Calculated properties

α-quartz silica (#154), C–Li complex (C_Si–Li_i), charge 0, spin 1/2, about C1 symmetry by hybrid DFT (HSE06) -> net spin on all the C atoms 0.67 electrons, net spin on all the Li atoms 0.01 electrons, net spin on all the O atoms 0.29 electrons, net spin on all the Si atoms 0.02 electrons
protonolysis reaction HfF4(g) + H2O2(g) → Hf(OOH)F3(g) + HF(g) by collision-limit rate theory on CCSD(T)//ωB97X-D3(BJ) (remark: the same calculation in ωB97M-V missed its lab check on rates; no saddle was found, and the real rate may be far lower) -> log10 of an upper bound on the rate constant in cm³ molecule⁻¹ s⁻¹ (100 °C, high-pressure limit) -12.2, log10 of an upper bound on the rate constant in cm³ molecule⁻¹ s⁻¹ (200 °C, high-pressure limit) -11.6, log10 of an upper bound on the rate constant in cm³ molecule⁻¹ s⁻¹ (300 °C, high-pressure limit) -11.2, log10 of an upper bound on the rate constant in cm³ molecule⁻¹ s⁻¹ (400 °C, high-pressure limit) -10.9
[Hf(C6H5O3)(OH)5]²⁻ dianion in the aqueous phase, octahedral, singlet, ligand bound by 1 phenolic O; ligand, in any protonation state: maltolate by ωB97M-V/SMD//B3LYP-D4 with no outer waters -> HOMO energy -8.078 eV, LUMO energy (may be a diffuse state) 0.902 eV, continuum solvation energy -881.6 kJ/mol, dipole moment (about the center of mass) 16.65 D
reactant complex of the gas-phase protolysis Ti(NH2)CpCl2 + NH3 → Ti(NH2)2CpCl + HCl, singlet by PW6B95-D3(BJ)//ωB97X-D3(BJ) (remark: not checked against measurements) -> enthalpy at 298 K relative to the separated reactants -21.0 kJ/mol
monoclinic HfO2 (P21/c), W on Hf's site next to interstitial H, net spin 0 μB at charge +3 and 1 μB at charge +2 by DD-r2SCAN (remark: the pair isn't bound at some charges) -> transition level above valence band (+3/+2) 2.94 eV, transition level below conduction band (+3/+2) 3.64 eV
Ta(CH3)3Cl2* dissociation into Ta(CH3)3Cl* and Cl* on Al-terminated Al3Ta(110) with 17.2 preadsorbed H atoms per nm², 1.4 nm² cell by RPBE//rev-vdW-DF2 (remark: the barrier may be too high, as the path starts above the reactants' lowest state; the surface itself rearranges; the layer rearranges into a higher form than its reference, and a lower one may exist; the search may have missed a lower arrangement of the layer; may include a further rebuilding of the surface; it binds differently on the clean surface) -> energy of the transition state less that on the clean surface, both relative to the gas 0.63 eV
amorphous indium gallium zinc oxide (In:Ga:Zn = 3:2:1 in atomic ratio) with interstitial chlorine, at a site where it rests at charge -1 as a chloride ion, with Cl bonded to In at 2.60 Å, In at 2.69 Å, Fermi level at the conduction band minimum, against ½Cl2 by DFT (r2SCAN) (remark: a learned potential made the glass; not checked against measurements; one site in one model; includes a lasting rearrangement of the glass) -> formation energy (charge -1) -1.08 eV
free-standing (111) slab of monoclinic (P21/c) ZrO2 with 6 cation layers, bare, doped with 2 N for O and 1 O vacancy per 49 Å² cell, dopants in the outermost cation layer by LDA on r2SCAN+rVV10 geometries (remark: not checked against measurements) -> solution energy (taking up NH3 and giving off H2O) 2.591 eV per N, change on doping in the vacuum-level step (face near the dopants minus far face) -0.63 eV
gaseous CrCp(NH2)⁻, sextet, anion of: amido(cyclopentadienyl)chromium by ωB97X-D3(BJ) -> Hirshfeld charge on the Cr atom 0.10 e, Hirshfeld charge on the cyclopentadienyl ligand -0.63 e, Hirshfeld charge on the amido ligand -0.47 e, Hirshfeld spin population on the Cr atom 4.61, Hirshfeld spin population on the cyclopentadienyl ligand 0.27, Hirshfeld spin population on the amido ligand 0.12
Ru(0001), with a quarter layer of O in hcp hollows (2×2), band of the umbrella of CH3 bonded to Al (one mode per cell) at the reacting site after the step AlMe3 → AlMe2* + Me*, 1.0 nm² cell by rev-vdW-DF2 (remark: not checked against measurements; the product may have lower forms) -> infrared intensity (per cell, field normal to the surface) 2.4 km/mol
β-Si3N4(10-10) with 4.5 NH2 and 4.5 NH per nm², band of the Si-N stretch of NH2 bonded to Hf and Si (mixed with the rock of NH2 bonded to Hf and Si; one mode per cell) at the reacting site after the step N-H* + HfCl4 → N-HfCl3* + HCl, 1.3 nm² cell by DFT-PBEsol (remark: not checked against measurements; the product may have lower forms) -> infrared intensity (per cell, field normal to the surface) 4.2 km/mol
protonolysis reaction SiH(CH3)(OH)2(g) + H2O(g) → SiH(OH)3(g) + CH4(g) by PBE0-D3(BJ)//ωB97X-D3(BJ) -> reaction enthalpy at 298 K -107.3 kJ/mol
HfN (hafnium nitride) (#225), freestanding [110]-oriented nanowire, 0.8 nm in diameter,, 14 atoms per repeat, as Hf7N7 by PBEsol on rescaled r2SCAN geometries -> largest atomic magnetic moment 0.22 μB, lowest atomic magnetic moment (negative if opposed to the largest) 0.00 μB, net sum of the atomic magnetic moments (per 14-atom cell) 0.47 μB
oxygen vacancy near the interface between a HfO2/SiO2 stack and Si0.75Ge0.25(001) strained to the silicon lattice, 0.9 Å into the amorphous SiO2 from interface 1, the upper (001) face of Si0.75Ge0.25 against SiO2, at a site bonded to 2 Si by hybrid DFT (HSE06) (remark: one site in one model; shallow levels aren't counted) -> stable charge across the gap of Si0.75Ge0.25 0.00 e
Si (silicon) (#227), N_Si at the perfect screw dislocation, Burgers vector 1/2⟨110⟩, line along ⟨110⟩, core structure: glide set, reconstructed with a double period, one defect per 15.4 Å of line by DFT (r2SCAN) -> distance from N to its nearest atom (in the bulk, charge 0) 1.84 Å, Löwdin charge of N (in the bulk, charge 0) -0.86 e, Hirshfeld moment of N (in the bulk, charge 0) 0.07 μB, relaxation volume (in the bulk, charge 0) -18.7 Å³
cyclo[C(CH3)(SiI)CHCHCHCH]* splitting into (MeCp)* and SiI* on ScSi(010) (Sc/Si termination, axes c < a < b) by RPBE//rev-vdW-DF2 (remark: not checked against measurements) -> reaction energy (each species adsorbed separately) -3.29 eV
Al_Hf substitution in the TiN(001)/amorphous HfO2/TiN(001) sandwich, 3.2 Å from the electrode's outer plane at interface 1, in the amorphous HfO2, at a site bonded to 1 N + 5 O, 8.6×10¹³ per cm² by DFT-PBEsol (remark: one site in one model; the defect moves or rebonds away from this site) -> number of Bader electrons that the electrode gains from the defect -0.45, Bader charge of the Al atom 2.52 e
amorphous multicomponent oxide with In, Ga and Zn cations in a mole ratio of 3:1:2, In atom (neighbours O at 2.05, 2.16, 2.23 and 2.23 Å; H at 1.87 Å; nearest metal Zn at 3.13 Å; 1.87 Å from the defect) at an O vacancy with one H 3.6 Å away (charge -1; as H on metal; the missing O was bonded to 3 In and 1 Ga; the metals nearest to the vacant site are Zn at 1.5 Å, Ga at 1.6 Å, In at 2.5 Å, Zn at 2.8 Å and Zn at 3.5 Å) by r2SCAN ΔSCF (remark: not checked against measurements; a learned potential made the glass; it may ionize in a larger cell; metals trap two of the electrons, and in HSE06 such forms are almost never as stable as charge +1; without the cell's charged background, about 0.2 eV higher per unit of positive charge) -> core-level In 3d binding-energy shift (relative to its element's mean in the defect-free film) -0.07 eV
antipolar orthorhombic (Pbca) ZrO2 with Eu on 12.5% of the cation sites and compensating vacancies on 3.12% of the O sites, stress-free, one quasi-random Zr28Eu4O62 cell by DFT (r2SCAN) (remark: not checked against measurements; 4f levels left out) -> calculated band gap (counting any defect levels) 4.15 eV
zinc-blende SiGe (#216), Au incorporated on the Si sublattice (Au_Si), an ordered alloy, charge +1, spin 1, about C1 symmetry, nucleus: Si with 4 Ge at 2.38 to 2.40 Å, 3.99 Å from the atom with the most spin by hybrid DFT (HSE06) (remark: the ground state is unsure; the isotropic part lacks core polarization) -> principal ²⁹Si hyperfine value (smallest in size) -1.55 MHz, principal ²⁹Si hyperfine value (middle in size) -2.26 MHz, principal ²⁹Si hyperfine value (largest in size) -8.92 MHz
gaseous Sn(MeCp)2, name: bis(methylcyclopentadienyl)tin by binary-encounter-Bethe (BEB) theory on Hartree-Fock orbitals with an ωB97M-V threshold (remark: not checked against measurements) -> electron energy at the peak of the ionization cross section 69 eV
amorphous gallium-zinc oxide (2:1 Ga:Zn), O atom (bonded to 2 Ga and 1 Zn; 3.10 Å from the defect) at an O vacancy holding two H (charge +2; as one H on metal and a hydroxyl; the missing O was bonded to 2 Ga and 2 Zn; nearest metals Ga at 1.9 Å, Zn at 1.9 Å, Ga at 2.4 Å, Zn at 2.5 Å and Zn at 3.3 Å) by LAK on r2SCAN geometries (remark: such values missed their lab check; a learned potential made the glass) -> quadrupole coupling C_Q of ¹⁷O 4.87 MHz
wurtzite zinc oxide (#186), P incorporated on the O sublattice (P_O), net spin 1 μB at charge +4 and 0 μB at charge +3 by DFT (r2SCAN) (remark: it has rearranged away from the named sites; one charge is never the lowest (negative U); the same atoms are lower as another defect; an unsure charge correction; one charge would lose its carrier to a band; such values missed their lab check) -> relaxation energy (charge +4, from the geometry of charge +3) 0.87 eV, relaxation energy (charge +3, from the geometry of charge +4) 0.93 eV
non-crystalline InGaZnO4 formed by cooling at 3 kelvin per picosecond, O atom (bonded to 3 In and 1 Ga; 2.96 Å from the defect) at an O vacancy holding one H (charge -1; as H on metal; the missing O was bonded to 2 In and 1 Zn; nearest metals In at 1.8 Å, In at 1.9 Å, Zn at 2.2 Å, Ga at 3.3 Å and Zn at 3.5 Å) by DFT (r2SCAN) (remark: not checked against measurements; a learned potential made the glass; it may ionize in a larger cell; metals trap two of the electrons, and in HSE06 such forms are almost never as stable as charge +1; without the cell's charged background, about 0.2 eV higher per unit of positive charge; with the core hole its sign may differ) -> initial-state O 1s binding-energy shift (relative to its element's mean in the defect-free film) 0.20 eV, initial-state O 1s binding-energy shift (relative to the same atom without the defect) -0.11 eV